[r2SCAN] Sn₅Co₂Lu₂La₂ (#8): V/N = 24.2 A^3/atom
[r2SCAN+D4] Cu3Si2 (R-3m), (10-11) surface, 9.3 Å film: work function Φ = 4.58 eV
[LDA] TiAl5 (C2/m), (010) surface, 17.1 Å film: DOS near E_F (about ±0.2 eV) = 0.598 states/eV per atom
[PBEsol] Sn₂ZnNa₂S₆ (#43), In replacing Sn (InSn), 1 out of 8: substitution energy = 0.98 eV
[PBEsol] Sc4IrCoNi2 (R-3m), (11-20) surface, 6.6 Å film: specific surface energy = 1.71 J/m^2
[r2SCAN] CdZr (#129), neutral Cd on the Zr site (CdZr), 36 atoms/cell: DOS near E_F (about ±0.4 eV) = 0.676 states/eV per atom
[HSE06] BiInRbH (#160): calculated largest spacing between adjacent energy levels near the Fermi level = 0.420 eV, calculated E_LUMO − E_HOMO = 0.420 eV
[WC] CoMnCrSi(110) slab (#216), 4.0-Å-thick slab (remark: doubtful: the run may have ended in a false, metastable or unconverged electronic or spin state): net magnetization = 1.57 Bohr magnetons per atom
[PBEsol] Ru2Pt3 (R-3m), (10-11) surface, 4.7 Å film: work function Φ = 5.27 eV
[optB88-vdW] GaSiTe₄ (#82), S replacing Te (STe), 1 out of 20: DOS near E_F (about ±0.4 eV) = 0.520 states/eV per atom
[PET-OMAD-S (machine-learned potential)] ordered Cd₀.₅Zn₀.₅S (#122): elastic tensor component C44 = 35.26 GPa, ν (Hill average) = 0.337, longitudinal sound speed in the polycrystalline material = 4.674 km s⁻¹, v_t (polycrystal) = 2.316 km s⁻¹, Θ_D (elastic) = 277.1 K
[PET-OMat-S (machine-learned potential)] SnIn₂CdP₄ (#121): enthalpy of formation = -0.17 eV/atom
[AM05] Zn₂Ba(110) slab (#74), 10.5-Å-thick slab: DOS near E_F (about ±0.2 eV) = 0.617 states/eV per atom
[HISS] Na₂KSb(110) slab (#225), 10.9-Å-thick slab (remark: doubtful: it includes the strain energy of another functional's geometry): specific surface energy = 0.39 J/m^2
[r2SCAN] ilmenite-type NbLiO₃ (#148), Hg replacing Li (HgLi), 1 out of 8: net spin magnetization integrated over the cell = 1 μB, highest spin moment of any atom = 0.224 μB
[PBEsol] Mo5CuAl2 (P-4m2), neutral Cu-on-Al antisite, 32-atom cell: DOS near E_F (about ±0.4 eV) = 0.655 states/eV per atom